{"formula": "a free-standing (100) film of 12 cation layers cut from polar orthorhombic (Pca21) HfO2", "case": "polar axis c, bare", "xc": "r²SCAN+rVV10", "remark": "not checked against measurements", "γ_surf (mean of both faces) [J/m^2]": 1.99, "ΔE_tot w.r.t. the bulk P21/c phase [meV per cation]": 306.7, "energy of the uncleaved crystal above the bulk monoclinic phase (space group P21/c) [meV per cation]": 44.8, "absolute vacuum-level difference between the two surfaces [eV]": 0.00}
{"formula": "Th solute at the Ir(111)∥BLG coincidence-lattice interface", "case": "1 solute atom/0.83 nm², supercell matching 13:16 surface cells, rotation θ = 13.9°, ε(graphene) = -0.5%, -0.5%", "xc": "rev-vdW-DF2", "remark": "the same calculation in r2SCAN missed its lab check; an idealized interface, with no sites tried inside the graphene", "Rice-Wang work-of-separation change ΔW_sep per segregated atom ending up on the exposed graphene (positive if strengthening) [eV]": 8.06}
{"formula": "CNH2* → NH2* + C* on Mo(111)", "xc": "harmonic transition-state theory on RPBE//rev-vdW-DF2", "log10 of the forward rate constant in s⁻¹ at 200 °C": 5.6, "log10 of the forward rate constant in s⁻¹ at 300 °C": 7.0, "log10 of the forward rate constant in s⁻¹ at 400 °C": 8.0}
{"formula": "grain-boundary C in fcc Cu, S11 (113)[1-10] symmetric tilt boundary", "case": "1 solute atom per 0.85 nm²", "xc": "DFT-r2SCAN", "remark": "only its sign was checked against measurements", "ΔW_sep per solute atom (Rice-Wang), solute at the most stable site of either fracture surface, negative for embrittlement [eV]": -0.05, "ΔW_sep per unit area with the solute on its preferred fracture surface, at the most stable site [J/m^2]": -0.01}
{"formula": "HNEt2 adsorbed on α-cristobalite SiO2(101) with 2.4 OSiMe3 and 2.4 OH per nm²", "case": "adsorbed without dissociation, 0.61/nm²", "xc": "r²SCAN+rVV10", "remark": "distant slab atoms move, so it may depend on the cell's size; one of several forms of this termination", "substrate deformation energy E_def,sub [eV]": 0.35, "adsorbate preparation energy [eV]": 0.02, "interaction energy of the strained adsorbate and surface in the distortion/interaction analysis [eV]": -1.20, "nonlocal vdW term of the adsorption energy [eV]": -0.51}
{"formula": "pair of neutral Cl and Cu atoms in vacuum", "case": "lowest electronic state found, classical scattering, repulsive part of the potential, vs. center-of-mass energy", "xc": "scalar-relativistic LDA", "remark": "not checked against measurements", "elastic momentum-transfer cross section Q_m at 100 eV [Å²]": 2.94, "elastic momentum-transfer cross section Q_m at 300 eV [Å²]": 1.79, "elastic momentum-transfer cross section Q_m at 1000 eV [Å²]": 0.959, "elastic momentum-transfer cross section Q_m at 3000 eV [Å²]": 0.458}
{"formula": "bare α-Al2O3(0001)", "case": "N atom (bonded to H and 2 Si, and to Al of the surface) of intact adsorbed SiMe3(NHSiMe3), coverage 0.73 per nm²", "xc": "PBEsol ΔSCF on r²SCAN+rVV10 geometries", "remark": "its lab check passed, but had no case like this", "N 1s core-level binding energy (CLBE, from the surface's pre-adsorption vacuum level, aligned to one measured peak) [eV]": 404.41}
{"formula": "bare Ru(0001) surface", "case": "surface Ru atom (bonded to H and 9 Ru; level with the adsorbate-free surface's top heavy atom; one of 4 alike) beside reacted H2S (split into S (on Ru) and 2 × H (on Ru)), coverage = 0.99/nm2", "xc": "r²SCAN on r²SCAN+rVV10 geometries", "remark": "other products may be lower", "Bader effective charge of ruthenium in the ground state [e]": 0.02, "atoms-in-molecules (AIM) charge on Ru with the core vacancy present and its charge counted [e]": -0.26}